MgAl2O4 (111) [Fd-3m] on top of Ca3Ti2O7 (110) [Cmc21] by r2SCAN+rVV10 => work of separation 2.57 J/m², shortest interatomic distance across the interface 1.89 Å, interface dipole barrier 0.0855 eV
P63/mmc Nb2GaC(10-10) on R-3m MoB2(10-11) by r2SCAN+rVV10 => work of separation 3.26 J/m², shortest interatomic distance across the interface 2.10 Å, contact potential across the interface -1.01 eV
Sr (0001) [P63/mmc] on top of BaSiN2 (010) [Cmce] by r2SCAN+rVV10 (remark: this method failed a lab check: work of separation) => work of separation 0.480 J/m²
Ge (110) [Fd-3m] on top of SrZrN2 (10-14) [R-3m] by r2SCAN+rVV10 => work of separation 1.18 J/m², shortest interatomic distance across the interface 1.95 Å, interface dipole barrier 2.40 eV